First-principles data

V3B4 (Immm) by DFT (r2SCAN) => one-dimensional rms displacement of V atoms at 0 K 0.034 Å, one-dimensional rms displacement of B atoms at 0 K 0.051 Å
Ca2ScTaO6 (P21/c), at 300 K by DFT (r2SCAN) => phonon frequency below which 50% of the heat is carried 72 1/cm, phonon frequency below which 90% of the heat is carried 234 1/cm
OsAl2 (I4/mmm), electrons by r²SCAN+SOC (remark: The undoped crystal's own electrons and holes change the coefficient by 10 μV/K or more up to 10¹⁹ per cm³ at 600 K and up to 10²⁰ at 900 K, and the second set's often at heavier doping and lower temperature too. Those values, of which some even have their sign reversed, hang on the gap, and on giving electrons and holes the same relaxation time. HSE06 gives these bands a gap of 1.05 eV) => thermopower at room temperature for a doping level of 1e+18 cm⁻³ -563 μV/K, thermopower at room temperature for a doping level of 1e+19 cm⁻³ -366 μV/K, thermopower at room temperature for a doping level of 1e+20 cm⁻³ -182 μV/K, thermopower at room temperature for a doping level of 1e+21 cm⁻³ -81 μV/K
PdPt3Se8 (R-3m), holes by HSE06+SOC => thermopower at room temperature for a doping level of 1e+18 cm⁻³ -78 μV/K, thermopower at room temperature for a doping level of 1e+19 cm⁻³ 49 μV/K, thermopower at room temperature for a doping level of 1e+20 cm⁻³ 139 μV/K, thermopower at room temperature for a doping level of 1e+21 cm⁻³ 32 μV/K
InAlS3 (Cmc21), at 600 K by r²SCAN+rVV10 => median group velocity vg of the heat carriers in the direction of maximum thermal conductivity 2.2 km/s, τ_median of heat carriers along the axis of largest κ 9.8 ps
tetragonal CsAuBr3 perovskite by r²SCAN+rVV10 => computed min. direct gap (incl. SOC) 0.45 eV; vs experiment: optical gap 1.6 eV (distorted perovskite, optical reflectivity)
BaLaAgS3 (Cmcm) by r²SCAN+rVV10 (remark: without LO-TO splitting) => highest Γ-point phonon frequency 275 1/cm
KZn2(BO3)Cl2 (R32) by DFT (r2SCAN) => mean K on-site force constant 25 N/m, mean Zn on-site force constant 185 N/m, mean B on-site force constant 638 N/m, mean O on-site force constant 358 N/m, mean Cl on-site force constant 59 N/m
AgRu(SO4)2 (C2/m) by DFT (r2SCAN) => energy above the convex hull 0.0 meV atom⁻¹, cohesive energy 4.31 eV/atom, crystallographic density Dx 4.37 g cm⁻³
GaNbO4 (Pnc2) by DFT (r2SCAN) => highest polar LO phonon frequency 851 1/cm
NaBaCe2(CO3)4F (P63/mmc) by r²SCAN+U => one-dimensional rms displacement of Na atoms at 0 K 0.069 Å, one-dimensional rms displacement of Ba atoms at 0 K 0.040 Å, one-dimensional rms displacement of Ce atoms at 0 K 0.034 Å, one-dimensional rms displacement of C atoms at 0 K 0.052 Å, one-dimensional rms displacement of O atoms at 0 K 0.065 Å, one-dimensional rms displacement of F atoms at 0 K 0.086 Å
BaRu(AsO4)2 (P-3) by DFT (r2SCAN) => rms displacement of O along c at 298 K 0.138 Å, rms thermal displacement of O atoms normal to the c axis at 298 K 0.117 Å